compound; symmetry; functional; result
monoclinic AgNiPt₈; #10; HSE06; "density of states N(E) averaged over approximately E_F ± 0.4 eV 0.578 states/eV per atom; spin polarization P close to the Fermi level -37.75 %; largest atomic spin magnetic moment 1.416 μB"
monoclinic Ag₂BaGeS₂Te₂; #5; HSE06; "ρ 5.361 g/cm³; mean nearest-neighbor separation 2.548 angstrom; a-axis length 10.02 angstrom; b lattice parameter 8.460 angstrom; unit-cell parameter c 7.171 angstrom; conventional unit-cell parameter β 130.6 degrees"
hexagonal C₂N₃Ta₂Ti₃; #187; MACE-MPA-0 (machine-learned potential); "C44 34.21 GPa; polycrystalline Poisson's ratio ν (Hill average) 0.352; polycrystalline P-wave velocity 6.792 km/s; isotropic aggregate V_S 3.247 km/s; θ_D from the mean sound velocity 494.6 K"
cubic AlGaSc₂; #225; PBEsol; volume per atom 18.4 Å^3/atom